Simulation summary

compound	space group	case	functional	remark	result
2H β-CuCNS	-	-	mBEEF	-	directionally averaged hole effective mass (harmonic mean) 0.899 m_e
C6H12N2O8	P-1	-	HSE06+D3	doubtful	effective mass of electrons 5.40 m_e
NaSrGeNbO6	F-43m	-	HSE06 hybrid DFT	-	theoretical electronic band gap 4.67 eV
La2P	I4/mmm	-0.75% biaxial strain in the (001) plane	DFT (PBEsol)	-	N(E) within ~0.2 eV of E_F 1.239 states/eV per atom; strain-induced change in total energy 1.288 meV per atom; average in-plane stress (tensile positive) -0.975 GPa
HfAgGe2	P4/nmm	-	DFT-LDA	-	N(E) within ~0.2 eV of E_F 0.385 states/eV per atom
Ti3PtS8	R-3m	at 3 GPa	HSE06+D3(BJ)	-	theoretical electronic band gap 0.59 eV
BaFePtO6	P-31c	-	MACE-MPA-0 (machine-learned potential)	-	incompressibility 72 GPa
MgB2SiN4	I-42m	-	DFT (PBEsol)	-	elastic constant C33 466.9 GPa; elastic constant C44 198.9 GPa; ν_H 0.246; longitudinal acoustic velocity (polycrystalline average) 11.97 km s⁻¹; polycrystalline shear wave velocity 6.951 km s⁻¹; Debye temperature from elastic constants 1145 K